Task: estimate the r²SCAN result for AgCu2F4 (C2/c).
Answer: universal anisotropic index 4.0

Task: estimate the r2SCAN+rVV10 with HSE06 band edges result for interstitial Cd in MgCdTe2 (Cm) (in the growth that favours it most) (remark: further charges may be stable).
Answer: formation energy (EF = Eg/2) 1.21 eV

Task: estimate the r2SCAN + SOC result for Ni8Ir2Zn (C2/m).
Answer: MAE per unit volume 2.37 MJ/m³, magneto-crystalline anisotropy energy E_MCA 0.19 meV per magnetic atom, magnetocrystalline anisotropy field μ₀H_A 10 T, dimensionless magnetic hardness (κ) 2.96 and theoretical limit of the magnetic energy product (BH)_max 68 kJ/m³

Task: estimate the r²SCAN result for Sc2Ni3IrSn4 (P-4m2).
Answer: EFG tensor eigenvalue Vzz for Ir -6.31 ×10²¹ V/m² and asymmetry parameter of the electric field gradient at Ir 0.00

Task: estimate the r²SCAN result for A-site-ordered perovskite SrCu3Sn4O12 (at T = 300 K).
Answer: κL 14 W/m-K, phonon thermal conductivity for a grain size of 100 nm 7.7 W/m-K and thermal diffusivity of the lattice 5.1 mm²/s

Task: estimate the r2SCAN with HSE06 band edges result for Sn on Bi's site in Ba2BiSbO6 (C2/m) (in the growth that favours it most).
Answer: formation energy (EF = Eg/2) 0.20 eV

Task: estimate the r2SCAN+rVV10 result for PO2F (P212121).
Answer: square root of the per-axis mean-square displacement (MSD) of P at 0 K 0.047 Å, square root of the per-axis mean-square displacement (MSD) of O at 0 K 0.068 Å and square root of the per-axis mean-square displacement (MSD) of F at 0 K 0.068 Å

Q: What does r2SCAN + SOC give for BaSn2S5 (Pccn)?
A: The S_undoped(900 K) with DOS scattering is -1045 μV K⁻¹.

Q: What does r²SCAN give for Ti4Mn3Au (P4/mmm)?
A: The E_above_hull is 38 meV atom⁻¹.

Task: estimate the HSE06 + SOC result for conduction electrons in Sn3As2Te2S4 (R-3m).
Answer: largest ratio of power factor to scattering time at 300 K with a thermopower of at least 100 μV/K in magnitude 1.8 ×10¹⁰ W/(m K² s) and largest ratio of power factor to scattering time at 600 K with a thermopower of at least 100 μV/K in magnitude 28 ×10¹⁰ W/(m K² s)

Q: What does r²SCAN give for BaCoN3 (C2/m) (at T = 300 K)?
A: The lattice thermal conductivity (κl) along [100] is 2.6 W/m-K and the κL along b is 1.4 W/m-K.

Q: What does r²SCAN give for Ti3MoZn (Cmcm)?
A: The number of interstitial electrons per formula unit is 0.13.

Task: estimate the r²SCAN result for NaTeF6 (P312).
Answer: effective mass of electrons in the (001) plane 7.0 m_e and c-axis electron effective mass 8.3 m_e

Task: estimate the r²SCAN result for LaYAu2 (P4/mmm).
Answer: EFG tensor eigenvalue Vzz for Au 13.3 ×10²¹ V/m², asymmetry parameter of the electric field gradient at Au 0.96, magnitude of CQ(Au) 175 MHz and frequency of the uppermost Au NQR line 100 MHz

Q: What does r2SCAN with HSE06 band edges give for Pm_La in LaBiO4 (C2/c) (chemical potentials set by the host's decomposition products)?
A: The E_f(q = 0, EF = E_VBM) is 0.12 eV.

Q: What does r2SCAN + SOC give for Sr2CaBN3 (P4/mmm)?
A: The intrinsic S at 600 K is -447 μV K⁻¹.

Task: estimate the r2SCAN+rVV10 result for recoil-free γ-ray resonance absorption by gold-197 in AuTeBr (P21/c).
Answer: Au quadrupole splitting 1.96 mm/s, EFG tensor eigenvalue Vzz for Au 18.2 ×10²¹ V/m² and asymmetry parameter of the electric field gradient at Au 0.29

Task: estimate the r2SCAN + SOC result for Mn3Rh4Ge (I4/mmm).
Answer: m_orb(Rh) for M ∥ c 0.002 Bohr magnetons, m_orb(Ge) for M ∥ c 0.002 Bohr magnetons, orbital contribution to the Rh magnetic moment with spins oriented along the a axis 0.004 Bohr magnetons and orbital contribution to the Ge magnetic moment with spins oriented along the a axis 0.002 Bohr magnetons

Q: What does optB86b-vdW give for scheelite LiYF4?
A: The longitudinal sound speed is 5.67 km s⁻¹, the S-wave velocity VS is 2.86 km s⁻¹ and the Debye temperature TD is 414 K.

Task: estimate the r2SCAN + SOC result for conduction electrons in NbO2I (Pnma) (remark: The undoped crystal's own electrons and holes change the coefficient by 10 μV/K or more up to 10¹⁸ per cm³ at 900 K, and the second set's often at heavier doping and lower temperature too. Those values hang on the gap, and on giving electrons and holes the same relaxation time. r2SCAN usually makes a gap too narrow. HSE06 gives these bands a gap of 1.67 eV).
Answer: largest ratio of power factor to scattering time at 300 K with a thermopower of at least 100 μV/K in magnitude 5.9 ×10¹⁰ W/(m K² s)

Q: What does r²SCAN give for recoil-free γ-ray resonance absorption by gold-197 in Sc2Au2Zn (P4/mbm)?
A: The Au quadrupole splitting is 2.22 mm/s, the EFG tensor eigenvalue Vzz for Au is 20.1 ×10²¹ V/m² and the asymmetry parameter of the electric field gradient at Au is 0.50.

Task: estimate the r2SCAN + SOC result for NbCrGaC (P-3m1).
Answer: m_orb(Cr) for M ∥ c -0.012 Bohr magnetons

Q: What does r²SCAN give for recoil-free γ-ray resonance absorption by iridium-193 in Y2IrPd (P4/mmm)?
A: The Ir quadrupole splitting is -0.62 mm/s, the EFG tensor eigenvalue Vzz for Ir is -4.00 ×10²¹ V/m² and the asymmetry parameter of the electric field gradient at Ir is 0.00.

Q: What does r²SCAN give for Y6IrGe2 (P-62m)?
A: The EFG tensor eigenvalue Vzz for Ir is 14.2 ×10²¹ V/m², the asymmetry parameter of the electric field gradient at Ir is 0.00, the magnitude of CQ(Ir) is 280 MHz and the frequency of the uppermost Ir NQR line is 140 MHz.